O1 Sr3 Te2 (space group C2/c, no. 15) / r2SCAN+rVV10 / shear modulus: 21.3 GPa / Young's modulus: 54.1 GPa / Poisson ratio: 0.27 / density: 4.69 g/cm³ / hydrostatic bulk modulus: 38.8 GPa / universal anisotropy index: 0.32